DFT results

crystal; space group; system; theory; remark; result
gaseous RhH2(GeH3)(CO)3; -; -; ωB97X-D3(BJ); -; net dipole moment 2.08 D
bare a-InGaZnO4 surface; -; "N atom (in C4H12HfN2; bonded to 2 C and Hf) of the adsorbed product of the step Hf(NMe2)3* → Hf(NMe2)2* + NMe2* (earlier: Hf(NMe2)4 dissociates at its bond to NMe2), coverage 0.86 per nm²"; HSE06 ΔSCF on r2SCAN+rVV10 geometries; "not checked against measurements; one small patch, and a learned potential made the glass; the product may have lower forms"; shift of the nitrogen 1s binding energy from that of nitrogen bonded to 2 C and one Hf in tetrakis(dimethylamino)hafnium vapour 0.16 eV
fluorinated α-Al2O3(0001), 15.3 F nm⁻² in bridging sites; -; recoil ejection of Al from the surface, kick along the outward normal to the Al atom, which has 6 Al-O bonds to the surface and lies 2.89 Å below the highest atom, 1.37 nm² cell at 0 K; r2SCAN+rVV10 on r2SCAN geometries; not checked against measurements; energy required to fully detach neutral Al without re-optimisation of any atomic positions 18.18 eV
monoclinic zirconium(IV) oxide; P21/c, no. 14; Ge-on-Zr substitution paired with a Si-on-Zr substitution, charge -1, spin 1/2, about C1 symmetry, nucleus: O with 1 Ge at 1.82 Å and 2 Zr at 2.11 to 2.18 Å, 1.82 Å from the atom with the most spin; HSE06; this charge is never the stable one; net p-electron spin within the atom's projector augmented-wave sphere 0.050 electrons
non-crystalline Ga-Zn oxide of metal composition Ga:Zn = 5:1; -; "O atom (bonded to 3 Ga; 3.81 Å from the defect) at interstitial H (charge +1; as a hydroxyl; nearest metals Ga at 2.3 Å, Ga at 2.4 Å, Ga at 2.7 Å, Ga at 2.9 Å and Ga at 3.0 Å)"; r²SCAN; "such values missed their lab check; a learned potential made the glass"; "electric quadrupole coupling constant C_Q of the O-17 nucleus 6.58 MHz; ηQ 0.20"
gas-phase dissociation Cr(CO)4(NCMe)⁺ → Cr(CO)4 + MeCN⁺; -; NCMe: acetonitrile; ωB97M-V//ωB97X-D3(BJ); "not checked against measurements; far from the other functionals; the double hybrid and the other functionals disagree; a ground state's spin is unsure"; 0 K dissociation energy 6.96 eV
hydroxylated bixbyite In2O3(111) (3.4 bridging OH nm⁻²); -; "reaction O-SnI3* + H2O → O-SnI2(OH)* + HI (co-reactant's ligand exchange; following O-H* + SnI4 → O-SnI3* + HI; the grafted Sn is bonded to one O and one OH of the surface), 1.78 nm² cell"; r2SCAN+rVV10; -; r(Sn-O), bond formed, in the product geometry 2.00 Å
amorphous InGaZnO4 capped with amorphous HfO2; -; "O atom (bonded to 3 Hf at 2.06 to 2.56 Å and 1 Zn at 2.13 Å; 2.2 Å from the defect's centre; 1.6 Å into the amorphous HfO2 from the interface) at an O vacancy (charge +2; 3.3 Å into the amorphous HfO2 from the interface) in a stack"; HSE06; one small model of the interface; net charge on O from ground-state IAO population analysis -0.88 e
bare (111)-oriented Cu2O surface; -; ordered monolayer of the carboxylic acid C12H24O3 (R-COOH → RCOO* + H*, R = 11-hydroxyundecyl, H* on a surface anion); BEEF-vdW on rev-vdW-DF2 geometries; "not checked against measurements; a non-stoichiometric surface may be more stable; a small difference, which magnifies errors; at one density or more, not every molecule is bonded to the surface; at one density or more, protons moved, so the layer isn't quite the equation's product; at one density or more, includes a rearrangement of the surface"; energy change per molecule added on taking the packing density from 3.23 to 4.84 per nm² (negative if energy is released) -1.1 eV
α-quartz SiO2(10-10) with 7.6 vicinal silanols per nm²; -; ordered monolayer of the aminosilane C22H49NSi (O-H* + R-SiMe2(NMe2) → O-SiMe2R* + HNMe2, R = octadecyl), 2.55 molecules per nm², 2 per cell; rev-vdW-DF2; "this kind of calculation missed its lab check; such tilts were far too large"; tail tilt ⟨θ⟩ from the surface normal 62 degrees
amorphous HfO2 surface with OH at an areal density of 6.7 nm⁻²; -; "P atom (in C4H10O3P; bonded to 3 O and C) of reacted BuPO3H2 (split into C4H10O3P (on Hf) and H (on O)), coverage 0.42 per nm²"; PBEsol ΔSCF on r2SCAN+rVV10 geometries; "its lab check passed, but had no case like this; one small patch, and a learned potential made the glass; other products may be lower"; binding energy Eb of the phosphorus 2p3/2 level with respect to the vacuum level of the surface without adsorbates (calibrated to one measured line) 137.27 eV
non-crystalline In-Ga oxide of metal composition In:Ga = 2:1; -; "Ga atom (bonded to 5 O; 3.95 Å from the defect) at interstitial H (charge -1; as H on metal; nearest metals Ga at 1.7 Å, In at 1.9 Å, In at 2.9 Å, In at 3.2 Å and Ga at 3.6 Å)"; r²SCAN; "such values missed their lab check; a learned potential made the glass; usually not the lowest form at this charge"; "⁷¹Ga quadrupole coupling C_Q (eQV_zz/h) 10.5 MHz; ηQ 0.27"